compound & space group & system & method & remark & result \\
\hline
GaN & P6$_3$mc, No. 186 & Mg interstitial at a threading edge dislocation, Burgers vector 1/3⟨11-20⟩, line along [0001], glide plane (1-100), core structure: 8 ring, one defect per 10.4 Å of line & HSE06 on r2SCAN geometries & the same calculation in r2SCAN missed its lab check in Si; the clean core has a lower form, which was corrected for; the core shifts or is rebuilt, so it depends on the defects' spacing & defect–dislocation binding energy at E$_F$ = E$_V$ + 0.65 eV, positive for attraction 3.83 eV; defect–dislocation binding energy at E$_F$ = E$_V$ + 2.84 eV, positive for attraction 7.40 eV \\
gaseous RhMe3 & - & name: trimethylrhodium & binary-encounter-Bethe (BEB) theory on Hartree-Fock orbitals with an ωB97M-V threshold & not checked against measurements; Hartree-Fock's electronic state may differ from DFT's & Maxwell-averaged electron ionisation rate coefficient ⟨σv⟩ at T$_e$ = 2 eV 6e-16 m³/s; Maxwell-averaged electron ionisation rate coefficient ⟨σv⟩ at T$_e$ = 3 eV 4e-15 m³/s; Maxwell-averaged electron ionisation rate coefficient ⟨σv⟩ at T$_e$ = 5 eV 2.3e-14 m³/s; Maxwell-averaged electron ionisation rate coefficient ⟨σv⟩ at T$_e$ = 10 eV 1.1e-13 m³/s \\